At the mBEEF level, D019 MoCo₃ [P6₃/mmc, no. 194] ((0001) plane strained biaxially by +1%) shows a mean density of states in a window of roughly ±0.2 eV centred on EF of 0.708 states/eV per atom, a degree of spin polarisation around EF of 24.96 % and a highest spin moment of any atom of 0.686 Bohr magnetons.
At the AM05 level, tetragonal BaSr₂Ca₃ [P4/mmm, no. 123] shows a mean density of states in a window of roughly ±0.2 eV centred on EF of 1.512 states/eV per atom.
According to DFT (PBEsol), cubic V₃W₅ [Im3̄m, no. 229] (uniaxial [111] strain of -2.4%) has a mean density of states in a window of roughly ±0.2 eV centred on EF of 0.550 states/eV per atom and a uniaxial tensile stress (negative in compression) of -7.928 GPa.
At the DFT (PBEsol) level, tetragonal CsCd₄Bi₃ [P4/mmm, no. 123] (remark: doubtful) shows a mean density of states in a window of roughly ±0.2 eV centred on EF of 0.202 states/eV per atom.
At the v2-sregTM level, orthorhombic AuCuAgSn [Ama2, no. 40] shows a mean density of states in a window of roughly ±0.2 eV centred on EF of 0.289 states/eV per atom.
According to DFT (PBEsol), tetragonal TiAu₄ [I4/m, no. 87] ((001) plane strained biaxially by -2%) (remark: doubtful: the average over energy may be far from the value at the Fermi level itself, and can even change the other way) has a mean density of states in a window of roughly ±0.2 eV centred on EF of 0.639 states/eV per atom.
According to optPBE-vdW, Nb3B4 [Immm] (+1.2% uniaxial strain along [100]) has a mean density of states in a window of roughly ±0.2 eV centred on EF of 0.299 states/eV per atom.
According to DFT (LDA), tetragonal Ce₂Pt₄ZnPb₃ [P4̄m2, no. 115] has a mean density of states in a window of roughly ±0.2 eV centred on EF of 2.439 states/eV per atom, a degree of spin polarisation around EF of 64.92 % and a highest spin moment of any atom of 0.606 Bohr magnetons.
At the hybrid DFT (HSE06) level, cubic BaMoSe₃ [Pm3̄m, no. 221] shows a mean density of states in a window of roughly ±0.2 eV centred on EF of 0.551 states/eV per atom.
At the DFT (PBEsol) level, orthorhombic Nb₄Au [Fmmm, no. 69] (uniaxial [001] strain of -2.4%) shows a mean density of states in a window of roughly ±0.2 eV centred on EF of 0.925 states/eV per atom, a strain energy per atom of 5.503 meV atom⁻¹ and a uniaxial tensile stress (negative in compression) of -3.942 GPa.
At the TM level, orthorhombic Zr₂Co₂Ni [Immm, no. 71] ((001) plane strained biaxially by +0.8%) shows a mean density of states in a window of roughly ±0.2 eV centred on EF of 1.155 states/eV per atom.
At the BEEF-vdW level, cubic Pd₇Pb [Fm3̄m, no. 225] (2 GPa) shows a mean density of states in a window of roughly ±0.2 eV centred on EF of 1.334 states/eV per atom.
At the DFT (r2SCAN) level, Sc2Ni4AlSi3 [P-4m2] (on the lattice of Y2Ni4AlSi3) shows a mean density of states in a window of roughly ±0.2 eV centred on EF of 0.539 states/eV per atom.
At the WC level, monoclinic Mg₂Au₃Ag₄ [C2/m, no. 12] (5 GPa) shows a mean density of states in a window of roughly ±0.2 eV centred on EF of 0.238 states/eV per atom.
At the DFT (LDA) level, orthorhombic MnIrBi₃ [Cmmm, no. 65] shows a mean density of states in a window of roughly ±0.2 eV centred on EF of 0.462 states/eV per atom, a degree of spin polarisation around EF of 12.67 % and a highest spin moment of any atom of 4.119 Bohr magnetons.
At the r2SCAN+rVV10 level, Ta3B4 [Immm] shows a mean density of states in a window of roughly ±0.2 eV centred on EF of 0.250 states/eV per atom.